{"compound": "intermetallic MgZrIrIn", "space_group": "F4̄3m", "method": "PET-OMAD-S (machine-learned potential)", "shear modulus (Hill average) [GPa]": 41.55, "Young's modulus (Hill average) [GPa]": 113.1, "elastic constant C11 [GPa]": 152.4, "elastic constant C12 [GPa]": 127.0, "elastic constant C44 [GPa]": 86.64, "Poisson's ratio (Hill average)": 0.361}